First-principles data

compound, method, remark, BaBiO3–BaSbO3 mixing energy (R-3 endmembers as reference) [meV atom⁻¹]
rhombohedral Ba2BiSbO6, DFT-r2SCAN, doubtful: the cell and its end members may not have kept one structure, -139.8